Calculated properties

1. Pd8Al7Ga [Fd-3m], distant dopant pair: vdW-DF2 (remark: doubtful: it includes the strain energy of another functional's geometry) E(pair) − E(isolated defects) 0.019 eV
2. Y3Pt2AgIn3 [P31m], neutral In self-interstitial, 27-atom supercell, referenced to the pure elements: DFT-PBEsol ΔE_f 2.69 eV
3. zircon-type ScAsO4 [I41/amd], (110) surface, 4.8 Å film: DFT-HSE06 ionization potential 9.05 eV
4. Pb2SSe [P4/nmm], (100) surface, 13.0 Å film: DFT-PBEsol EA 3.73 eV
5. Sr2MnO3Cl(100) surface [P4/nmm], slab thickness = 3.9 Å: DFT-r2SCAN average nearest-neighbor distance 2.204 Å, z_max − z_min of the slab's atomic positions 3.172 Å, separation of the closest pair of atoms 1.852 Å
6. VNbO4 [P2/c], F substituting for O (next to 2 Nb and 1 V), 1 in 16: DFT-r2SCAN cell spin magnetic moment 9 Bohr magnetons, highest spin magnetic moment among all atomic sites 1.893 Bohr magnetons
7. GdCuO2(11-20) surface [R-3m], slab thickness = 5.4 Å: SevenNet-l3i5 (machine-learned potential) specific surface energy 0.98 J/m2
8. SrIrZn2 [R-3m]: r2SCAN+rVV10 (remark: doubtful: it includes the strain energy of another functional's geometry) E_f -0.32 eV per atom
9. trirutile Cr2TeO6(001) surface, slab thickness = 18.3 Å: DFT-HSE06 (remark: doubtful: the cell's symmetry or starting geometry may have kept it from a lower structure) total magnetic moment per atom 0.56 μB/atom
10. BeZn3Te2S2 [Cmm2]: DFT (LDA) E_f -0.61 eV per atom
11. Ta2Pt9Al [P4/mmm], neutral Pt vacancy (site 2 of 4), 24-atom host supercell: WC D(E) averaged from about 0.4 eV below to about 0.4 eV above E_F 0.538 states/eV per atom
12. K2NaGaAs2, (010) slab, ca. 7 Å thick, outermost potassium exchanged for cesium: vdW-DF-cx (remark: doubtful: the pseudopotential, basis or grid may have caused an error) calculated minimum direct band gap 1.221 eV
13. MoW5Fe2S8 [P1]: PBEsol+DMFT largest screened d-shell local moment in the paramagnetic phase 2.970 Bohr magnetons, largest equal-time local magnetic moment of any d shell 3.070 Bohr magnetons
14. Rh2NiAl(110) surface [Fm-3m], slab thickness = 4.2 Å: DFT-r2SCAN average nearest-neighbor distance 2.488 Å, z_max − z_min of the slab's atomic positions 2.173 Å, separation of the closest pair of atoms 2.478 Å
15. K2NaAlP2 [Ibam]: DFT-HSE06 calculated maximum gap around the Fermi energy 2.373 eV, calculated highest occupied to lowest unoccupied eigenvalue gap 2.373 eV
16. Ag4Al3(010) surface [Cm], slab thickness = 7.4 Å: DFT-r2SCAN D(E) averaged from about 0.2 eV below to about 0.2 eV above E_F 0.297 states/eV per atom
17. Al2In4N4SbP [Cm]: BEEF-vdW D(E) averaged from about 0.4 eV below to about 0.4 eV above E_F 0.065 states/eV per atom, enthalpy of mixing ΔH_mix from the Imm2 end members AlIn2N2P and AlIn2N2Sb 19.84 meV per atom
18. Pt9Sn2Bi [P4/mmm], neutral Sn vacancy, 24-atom supercell, referenced to the pure elements: optPBE-vdW (remark: doubtful: it includes the strain energy of another functional's geometry) ΔE_f 1.18 eV
19. Cs2HfBr2Cl3I [Fmm2]: DFT (LDA) orientationally averaged effective hole mass (harmonic average) 0.808 m0
20. CmPd3 [Pm-3m], (111) surface, 4.7 Å film: DFT (LDA) (remark: not the ground state) total magnetic moment per atom 1.76 μB/atom
21. HfFe2Ni3 [Imm2]: DFT-HSE06 E_f -0.21 eV per atom
22. TiPdSi(10-10) surface [P-62m], slab thickness = 14.7 Å: DFT-r2SCAN average nearest-neighbor distance 2.493 Å, z_max − z_min of the slab's atomic positions 13.60 Å, separation of the closest pair of atoms 2.356 Å
23. Ba2DySbS6 [Fm-3m]: DFT-PBEsol E_f -1.37 eV per atom
24. GdPtP, (11-20) slab, ca. 10 Å thick, outermost gadolinium exchanged for yttrium: PBEsol+U+D3(BJ) workfunction 4.17 eV
25. W6Ag(10-10) surface [R-3], slab thickness = 10.3 Å: mTASK workfunction 4.21 eV
26. MgMnSn [P4/nmm]: DFT-r2SCAN D(E) averaged from about 0.4 eV below to about 0.4 eV above E_F 0.432 states/eV per atom, spin polarization near the Fermi level -28.96 %, highest spin magnetic moment among all atomic sites 4.062 Bohr magnetons
27. Hf2CN4 [P-3m1]: optB88-vdW E_f -1.43 eV per atom
28. LaYSn2Sb2O12 [P31m]: SevenNet-0 (machine-learned potential) transverse wave speed c_T in a polycrystalline solid 2.822 km/s, Debye temperature derived from elastic moduli 386.8 K
29. Ca3N2 [R-3c], Bi substituting for Ca, 1 in 18: DFT-r2SCAN ΔE_sub 2.75 eV
30. Co4Pt5Zn [P4/mmm]: WC total magnetic moment per atom 0.93 μB/atom
31. PuTe2(100) surface [P4/nmm], slab thickness = 10.9 Å: DFT-r2SCAN (remark: doubtful: it includes the strain energy of another functional's geometry) specific surface energy 0.50 J/m2
32. KNaWO2F4 [P4/nmm], N substituting for O (site 1 of 2), 25% N substitution: MGGAC (remark: doubtful) calculated maximum gap around the Fermi energy 1.624 eV